We ran r2SCAN on Ba5Si2N6 in P212121, orthorhombic and found that its band center of the strongest IR absorption is 752 1/cm, its integrated molar absorption coefficient of the strongest IR band is 1681 km/mol, its total infrared absorption intensity is 14754 km/mol and its wavenumber of the highest-lying longitudinal polar phonon is 820 1/cm. We ran r2SCAN on Sr4LaO(BO3)3 in Cm, monoclinic and found that its band center of the strongest IR absorption is 1228 1/cm, its integrated molar absorption coefficient of the strongest IR band is 3270 km/mol, its total infrared absorption intensity is 12877 km/mol and its wavenumber of the highest-lying longitudinal polar phonon is 1323 1/cm. We ran r2SCAN on YBi(BO3)2 in R-3, rhombohedral and found that its band center of the strongest IR absorption is 1200 1/cm, its integrated molar absorption coefficient of the strongest IR band is 6684 km/mol, its total infrared absorption intensity is 10893 km/mol and its wavenumber of the highest-lying longitudinal polar phonon is 1345 1/cm. We ran r²SCAN+U and HSE06 on Ca2AlCrO5 in Ima2, orthorhombic and found that its band center of the strongest IR absorption is 796 1/cm, its integrated molar absorption coefficient of the strongest IR band is 953 km/mol, its total infrared absorption intensity is 7182 km/mol and its wavenumber of the highest-lying longitudinal polar phonon is 902 1/cm. We ran r²SCAN+rVV10 and r²SCAN on Sn4SeS3 in Pm, monoclinic and found that its band center of the strongest IR absorption is 174 1/cm, its integrated molar absorption coefficient of the strongest IR band is 1125 km/mol, its total infrared absorption intensity is 5178 km/mol and its wavenumber of the highest-lying longitudinal polar phonon is 293 1/cm. We ran r2SCAN on Na3Mg(CO3)2Cl in Fd-3 and found that its band center of the strongest IR absorption is 1457 1/cm, its integrated molar absorption coefficient of the strongest IR band is 2859 km/mol, its total infrared absorption intensity is 6923 km/mol and its wavenumber of the highest-lying longitudinal polar phonon is 1536 1/cm. We ran r²SCAN+rVV10 and r²SCAN on AgMg2AlSe4 in I-42m, tetragonal and found that its band center of the strongest IR absorption is 356 1/cm, its integrated molar absorption coefficient of the strongest IR band is 686 km/mol, its total infrared absorption intensity is 2148 km/mol and its wavenumber of the highest-lying longitudinal polar phonon is 386 1/cm. We ran r²SCAN+U and HSE06 on MgV4O8 in C2, monoclinic and found that its band center of the strongest IR absorption is 440 1/cm, its integrated molar absorption coefficient of the strongest IR band is 2334 km/mol, its total infrared absorption intensity is 11477 km/mol and its wavenumber of the highest-lying longitudinal polar phonon is 756 1/cm. We ran r2SCAN on La2Pt2O5 in P42/m, tetragonal and found that its band center of the strongest IR absorption is 429 1/cm, its integrated molar absorption coefficient of the strongest IR band is 1372 km/mol, its total infrared absorption intensity is 5911 km/mol and its wavenumber of the highest-lying longitudinal polar phonon is 611 1/cm. When CaTa2O3(PO4)2 in C2/c, monoclinic is calculated with r2SCAN, the band center of the strongest IR absorption is 830 1/cm, the integrated molar absorption coefficient of the strongest IR band is 3426 km/mol, the total infrared absorption intensity is 22959 km/mol and the wavenumber of the highest-lying longitudinal polar phonon is 1214 1/cm. We ran r2SCAN on K2HAsO4·6H2O in Cc, monoclinic and found that its band center of the strongest IR absorption is 3224 1/cm, its integrated molar absorption coefficient of the strongest IR band is 3491 km/mol, its total infrared absorption intensity is 24424 km/mol and its wavenumber of the highest-lying longitudinal polar phonon is 3579 1/cm. When CaAg2SnSe4 in I222 is calculated with r²SCAN+rVV10 and r²SCAN, the band center of the strongest IR absorption is 178 1/cm, the integrated molar absorption coefficient of the strongest IR band is 411 km/mol, the total infrared absorption intensity is 1408 km/mol and the wavenumber of the highest-lying longitudinal polar phonon is 253 1/cm. We ran r2SCAN on Ba3Ga3N5 in C2/c, monoclinic and found that its band center of the strongest IR absorption is 428 1/cm, its integrated molar absorption coefficient of the strongest IR band is 2737 km/mol, its total infrared absorption intensity is 10882 km/mol and its wavenumber of the highest-lying longitudinal polar phonon is 682 1/cm. We ran r²SCAN+U and HSE06 on tetragonal BiCoO3 in P4mm and found that its band center of the strongest IR absorption is 405 1/cm, its integrated molar absorption coefficient of the strongest IR band is 1705 km/mol, its total infrared absorption intensity is 4142 km/mol and its wavenumber of the highest-lying longitudinal polar phonon is 772 1/cm. We ran r2SCAN on SrBOF3 in P21/c, monoclinic and found that its band center of the strongest IR absorption is 1111 1/cm, its integrated molar absorption coefficient of the strongest IR band is 781 km/mol, its total infrared absorption intensity is 2876 km/mol and its wavenumber of the highest-lying longitudinal polar phonon is 1268 1/cm. When copper(II) metaphosphate (CuP2O6) in C2/c, monoclinic is calculated with r²SCAN and HSE06, the band center of the strongest IR absorption is 1021 1/cm, the integrated molar absorption coefficient of the strongest IR band is 1266 km/mol, the total infrared absorption intensity is 6886 km/mol and the wavenumber of the highest-lying longitudinal polar phonon is 1368 1/cm. When spinel mercury chromite is calculated with r²SCAN+U and HSE06, the band center of the strongest IR absorption is 458 1/cm, the integrated molar absorption coefficient of the strongest IR band is 3507 km/mol, the total infrared absorption intensity is 5018 km/mol and the wavenumber of the highest-lying longitudinal polar phonon is 663 1/cm. We ran r2SCAN on KAgO in I4/mmm and found that its band center of the strongest IR absorption is 502 1/cm, its integrated molar absorption coefficient of the strongest IR band is 468 km/mol, its total infrared absorption intensity is 667 km/mol and its wavenumber of the highest-lying longitudinal polar phonon is 547 1/cm. When NiAlF5 in Immm, orthorhombic is calculated with r²SCAN+U and HSE06, the band center of the strongest IR absorption is 653 1/cm, the integrated molar absorption coefficient of the strongest IR band is 598 km/mol, the total infrared absorption intensity is 2211 km/mol and the wavenumber of the highest-lying longitudinal polar phonon is 865 1/cm. When laurionite-type barium hydroxide iodide is calculated with r²SCAN+rVV10 and r²SCAN, the band center of the strongest IR absorption is 493 1/cm, the integrated molar absorption coefficient of the strongest IR band is 345 km/mol, the total infrared absorption intensity is 1192 km/mol and the wavenumber of the highest-lying longitudinal polar phonon is 3762 1/cm. We ran r2SCAN on zircon-type thulium vanadate and found that its band center of the strongest IR absorption is 800 1/cm, its integrated molar absorption coefficient of the strongest IR band is 2808 km/mol, its total infrared absorption intensity is 5513 km/mol and its wavenumber of the highest-lying longitudinal polar phonon is 976 1/cm. When SmPO4 in P21/c is calculated with r2SCAN, the band center of the strongest IR absorption is 1029 1/cm, the integrated molar absorption coefficient of the strongest IR band is 868 km/mol, the total infrared absorption intensity is 4503 km/mol and the wavenumber of the highest-lying longitudinal polar phonon is 1182 1/cm. When LAO (LaAlO3) in I4/mcm, tetragonal is calculated with r2SCAN, the band center of the strongest IR absorption is 424 1/cm, the integrated molar absorption coefficient of the strongest IR band is 1637 km/mol, the total infrared absorption intensity is 4663 km/mol and the wavenumber of the highest-lying longitudinal polar phonon is 729 1/cm. We ran r²SCAN+rVV10 and r²SCAN on Sb2TeS2 in C2/m and found that its band center of the strongest IR absorption is 156 1/cm, its integrated molar absorption coefficient of the strongest IR band is 822 km/mol, its total infrared absorption intensity is 3181 km/mol and its wavenumber of the highest-lying longitudinal polar phonon is 321 1/cm.